DFT-PBEsol predicts that Be2SnSiAs4 (I-4, no. 82) (+1.6% (110) biaxial strain, out-of-plane dimension fixed) has a minimum optical phonon frequency ω_min at the Γ point (imaginary modes negative) of 92.92 cm⁻¹.